First-principles data

amorphous InGaZnO4 with 6.9 OH per nm², band of the bend of OH bonded to Si (one mode per cell) at the reacting site after the step O-SiH2(NEt2)* + H2O → O-SiH2(OH)* + HNEt2 (earlier: SiH2(NEt2)2 binds at O-H and loses NEt2 as HNEt2), 1.2 nm² cell
functional: r2SCAN+rVV10
remark: such values missed their lab check in r2SCAN+rVV10; one small patch, and a learned potential made the glass; the product may have lower forms
wave number (harmonic): 1210 cm-1
harmonic freq. (deuterated, H → D): 879 cm-1

hydroxylated monoclinic HfO2(001), with 7.6 bridging OH per nm², C atom (in C4HF6; bonded to 2 F and C) of reacted hexafluorobutadiene (turned into C4HF6 (with H from the slab, on Hf and O)), coverage 0.95 per nm²
functional: PBEsol ΔSCF on r2SCAN+rVV10 geometries
remark: not checked against measurements; other products may be lower; less sure, as electrons probably drifted into a level that the hole pulls down
C 1s binding energy minus that of C bonded to 2 F and C in gaseous C4F6: -0.75 eV